Formula; Symmetry; Functional; Remark; Ratio of bulk modulus to shear modulus; P-wave velocity VP [km s⁻¹]; Transverse speed of sound [km s⁻¹]; Mean sound speed [km s⁻¹]; Debye temperature (ΘD) [K]; κph,min [W/mK]
Bi2MgPt2Zr; I-42d; r²SCAN; metallic, and in good metals electrons carry most of the heat; 2.45; 3.84; 1.97; 2.21; 232; 0.54
CuSe; F-43m; r²SCAN; metallic, and in good metals electrons carry most of the heat; 6.58; 3.99; 1.42; 1.61; 176; 0.51
double perovskite lanthanum cobalt manganese oxide; P21/c; r2SCAN+U; -; 2.14; 6.26; 3.36; 3.75; 490; 1.4
CLa2Sb2Y2; I4/mmm; r2SCAN+rVV10; metallic, and in good metals electrons carry most of the heat; 2.00; 4.37; 2.39; 2.67; 264; 0.56
Ga2Mg2S5; P-3m1; r2SCAN+rVV10; -; 1.73; 5.08; 2.90; 3.23; 354; 0.82
CGe3Mo5; P63/mcm; r²SCAN; metallic, and in good metals electrons carry most of the heat; 2.30; 6.18; 3.24; 3.62; 448; 1.2
Cu4MgZn8; I4/mmm; r²SCAN; metallic, and in good metals electrons carry most of the heat; 2.15; 4.86; 2.61; 2.91; 361; 0.97
Ge2SbSc6Te3; C2/m; r²SCAN; metallic, and in good metals electrons carry most of the heat; 1.55; 4.99; 2.93; 3.25; 335; 0.72
AgPtSc2; P4/mmm; r²SCAN; metallic, and in good metals electrons carry most of the heat; 2.94; 4.34; 2.10; 2.36; 264; 0.67
CdCsSmTe3; Cmcm; r2SCAN+rVV10; -; 1.55; 2.63; 1.55; 1.72; 153; 0.28
GdFe2B2; I4/mmm; r²SCAN; metallic, and in good metals electrons carry most of the heat; 1.80; 5.54; 3.13; 3.48; 449; 1.2
CaRu4B4; P42/n; r²SCAN; metallic, and in good metals electrons carry most of the heat; 2.64; 6.84; 3.43; 3.85; 496; 1.4
Ag2AsPS4; P1; r2SCAN+rVV10; -; 2.33; 3.08; 1.61; 1.80; 189; 0.44
ErVO4; I41/amd; r²SCAN; -; 2.62; 6.13; 3.09; 3.46; 439; 1.2
Sc5Te6; C2/m; r2SCAN+rVV10; metallic, and in good metals electrons carry most of the heat; 1.53; 4.35; 2.57; 2.85; 283; 0.59
MnPd4Zn3; Pmmm; r²SCAN; metallic, and in good metals electrons carry most of the heat; 2.67; 4.84; 2.42; 2.71; 334; 0.92
Li6Zn3(BO3)4; P-1; r²SCAN; -; 2.19; 6.55; 3.49; 3.90; 540; 1.6
As4Ba2Ni3; Fmmm; r²SCAN; metallic, and in good metals electrons carry most of the heat; 2.55; 3.29; 1.67; 1.87; 197; 0.46
AgCZr3; Cmcm; r²SCAN; metallic, and in good metals electrons carry most of the heat; 2.26; 5.39; 2.85; 3.18; 359; 0.89
La7RuPt4; Cm; r²SCAN; metallic, and in good metals electrons carry most of the heat; 3.63; 2.99; 1.34; 1.52; 147; 0.33
Hf4N2PZn; P-6m2; r²SCAN; metallic, and in good metals electrons carry most of the heat; 1.50; 5.29; 3.14; 3.48; 419; 1.1
PdPt5Se12; C2/m; r2SCAN+rVV10; metallic, and in good metals electrons carry most of the heat; 1.80; 3.07; 1.74; 1.93; 205; 0.47
Hf6IrSb2; P-62m; r²SCAN; metallic, and in good metals electrons carry most of the heat; 1.89; 4.22; 2.35; 2.62; 282; 0.65
AuCa5Ga2; I4/mcm; r²SCAN; metallic, and in good metals electrons carry most of the heat; 4.92; 3.41; 1.37; 1.55; 151; 0.37
SnTeZr6; Pm-3; r²SCAN; metallic, and in good metals electrons carry most of the heat; 2.94; 4.58; 2.22; 2.49; 264; 0.64
Fe5Ga2Si; I4/mmm; r²SCAN; metallic, and in good metals electrons carry most of the heat; 2.11; 5.77; 3.11; 3.47; 448; 1.3
Al5NiPtSr; Imm2; r²SCAN; metallic, and in good metals electrons carry most of the heat; 1.54; 5.43; 3.20; 3.55; 401; 0.95
tetragonal Ba2YCu3O6; P4/mmm; r²SCAN; -; 2.22; 5.25; 2.78; 3.11; 379; 1.0
As2SO6; P21212; r2SCAN+rVV10; -; 2.06; 3.58; 1.94; 2.17; 268; 0.72
BiO6TeTi; P-31c; r²SCAN; -; 2.29; 5.77; 3.03; 3.39; 425; 1.2
AgAl2Ca5; I4/mcm; r²SCAN; metallic, and in good metals electrons carry most of the heat; 2.46; 4.27; 2.19; 2.46; 233; 0.49
C12H7N3OS; Cc; r2SCAN+rVV10; -; 2.06; 3.78; 2.05; 2.29; 307; 0.89